Calculated properties

compound & space group & theory & remark & E$_{mix}$ (ref. GeSi$_2$ and SnSi$_2$, both C2/m) [meV/atom] \\
\hline
SnGeSi$_4$ & P$\bar{1}$, triclinic & HSE06 & doubtful: it includes the strain energy of another functional's geometry & 3.899 \\